GW (G0W0 from r2SCAN) gives ScAl$_2$CNO (R-3m) a calculated band gap of 1.42 eV.
rVV10 gives Zr$_2$InN (R-3m) (same cell size and shape as Ti$_2$InN) a density of states within about 0.2 eV of the Fermi level of 0.321 states/eV per atom and a mean Fermi velocity of 4.747 10⁵ m/s.
MACE-MPA-0 (machine-learned potential) gives AgZnAsO$_4$ (I-4) a volume of 15.7 Å³ per atom.
GW (G0W0 from HSE06) gives InAlB$_2$P$_4$ (Pmm2) (P = 2.5 GPa) a calculated band gap of 1.11 eV.
PBEsol gives La2PdZnAs2O2 (P-4m2) (+1.6% uniaxial strain along [100], other dimensions held) a calculated band gap of 0.00 eV.
PBEsol gives Ba2SrCdS4 (P2/m) a bulk modulus of 53 GPa.
HISS gives Ti2CSi (P63/mmc) (+0.5% biaxial strain in the (0001) plane) a calculated band gap of 0.00 eV.
PBEsol predicts that Sr$_2$PtAl (R3m) (+2% strain along the [11-20] axis, no transverse cell relaxation) has a lowest optical phonon at the zone centre (negative if imaginary) of 70.04 cm⁻¹.